At the r²SCAN level, Zn substituting for Cu (site 2 of 4) in Y3Cu8Ga (Cm) (1 in 24) shows a substitution energy of -0.3 eV.
At the HSE level, a Nb-on-Ca substitution in Hf3CaN4 (P63/mmc) (1-in-6 replacement) shows a substitution energy of 1.6 eV.
At the PET-OMat-S (machine-learned potential) level, Ag substituting for Pd (site 4 of 7) in Pt5Pd7 (Cm) (1 in 21) shows a substitution energy of 0.2 eV.
At the optB88-vdW level, a Si-on-C substitution (5-fold site) in Mg2C3 (C2/m) (1-in-36 replacement) (remark: doubtful: it includes the strain energy of another functional's geometry) shows a substitution energy of 2.2 eV.
According to r²SCAN+rVV10+SOC, a S-on-Te substitution in PbGeTeO6 (P312) (1-in-6 replacement) has a substitution energy of 1.4 eV.
At the DFT-LDA level, a Hg-on-Al substitution in Al12V (Im-3) (1-in-24 replacement) (remark: doubtful: it includes the strain energy of another functional's geometry) shows a substitution energy of 0.5 eV.
According to r²SCAN+SOC, a Zr-on-Hf substitution (12-fold site) in VHf6As2 (P31m) (1-in-18 replacement) (remark: doubtful: it includes the strain energy of another functional's geometry) has a substitution energy of 0.0 eV.
At the GGA-PBEsol level, a Cu-on-Co substitution in WCoP2 (P63/mmc) (1-in-8 replacement) shows a substitution energy of 1.5 eV.
According to PET-OMat-S (machine-learned potential), a Zn-on-Cu substitution in CuTi5Sb2 (C2/c) (1-in-4 replacement) has a substitution energy of -0.4 eV.
At the GGA-PBEsol level, a Pb-on-Sb substitution in Pt7CaSb2P2 (I4/mmm) (1-in-4 replacement) shows a substitution energy of 0.4 eV.
According to GGA-PBEsol, K substituting for Ba (site 1 of 2) in Ba2PtCu (R3m) (1 in 14) has a substitution energy of 0.9 eV.
At the MACE-MPA-0 (machine-learned potential) level, a Ni-on-Cr substitution in CrSbSe3 (Pnma) (1-in-8 replacement) shows a substitution energy of 1.0 eV.
According to r²SCAN+SOC, a Pb-on-Ag substitution in SnAg2BeTe4 (I-42m) (1-in-8 replacement) (remark: doubtful: it includes the strain energy of another functional's geometry) has a substitution energy of 0.6 eV.
According to HSE, Au substituting for Ge in hexagonal-diamond Ge (P63/mmc) (1 in 48) has a substitution energy of 1.6 eV.
According to PET-OMat-S (machine-learned potential), Ti substituting for Nb in Ba2BiNbO6 (I4/m) (1 in 4) has a substitution energy of 0.1 eV.
At the PET-MAD-S 1.6 (machine-learned potential) level, a Si-on-In substitution in chalcopyrite InAgSe2 (I-42d) (1-in-10 replacement) shows a substitution energy of 1.0 eV.